Within HSE12+SOC, B2 AuMg [Pm-3m] (+0.75% biaxial strain in the (001) plane) (remark: doubtful: the k-mesh, or the interpolation on it, may be too coarse) is found to have a lowest zone-center optical phonon frequency (negative if imaginary) of 198.4 cm⁻¹.

Within MACE-MPA-0 (machine-learned potential), C$_2$HfNbTa [Imm2, #44] (under biaxial strain of -2% in the (001) plane) is found to have a lowest zone-center optical phonon frequency (negative if imaginary) of 116.6 cm⁻¹.

BGa$_2$P$_3$ [Cmc2$_1$, #36] was studied in r²SCAN, where its lowest zone-center optical phonon frequency (negative if imaginary) equals 103.3 cm⁻¹, its one-third of the trace of the high-frequency dielectric tensor equals 9.735 and its direction-averaged n(0) equals 3.120.

Within r²SCAN, LaOsSi3 [I4mm] (-2% biaxial strain in the (001) plane) is found to have a lowest zone-center optical phonon frequency (negative if imaginary) of 125.6 cm⁻¹.

Within LDA, GeSeSnTe [P2$_1$/m, #11] (uniaxial strain ε = +1% along [010]) is found to have a lowest zone-center optical phonon frequency (negative if imaginary) of 31.08 cm⁻¹.

Within rev-vdW-DF2, BiLi$_2$SbSe$_4$ [P2/m, #10] is found to have a lowest zone-center optical phonon frequency (negative if imaginary) of 36.68 cm⁻¹.

Within MACE-MPA-0 (machine-learned potential), Ba$_3$Lu$_2$O$_7$ [I4/mmm, #139] (under biaxial strain of +1% in the (110) plane) is found to have a lowest zone-center optical phonon frequency (negative if imaginary) of 41.18 cm⁻¹.

Mg$_2$SSe$_3$Zn$_2$ [R3m, #160] was studied in MACE-MPA-0 (machine-learned potential), where its lowest zone-center optical phonon frequency (negative if imaginary) equals 42.40 cm⁻¹.